1. Ca2CoAuN (space group #123): r2SCAN meta-GGA mean Bader basin volume (Ca) 13.0 Å³, mean Bader basin volume (Co) 17.3 Å³, mean Bader basin volume (Au) 32.6 Å³, mean Bader basin volume (N) 13.8 Å³
2. Ba6PTe2Br3 (space group C2/m): r²SCAN+rVV10 mean Bader basin volume (Ba) 30.5 Å³, mean Bader basin volume (P) 43.9 Å³, mean Bader basin volume (Te) 52.9 Å³, mean Bader basin volume (Br) 41.7 Å³
3. YWC2 (space group Pnma): r2SCAN meta-GGA mean Bader basin volume (Y) 12.8 Å³, mean Bader basin volume (W) 13.0 Å³, mean Bader basin volume (C) 13.2 Å³
4. PtCuGa2 (space group P-1): r2SCAN meta-GGA mean Bader basin volume (Pt) 21.3 Å³, mean Bader basin volume (Cu) 13.0 Å³, mean Bader basin volume (Ga) 13.6 Å³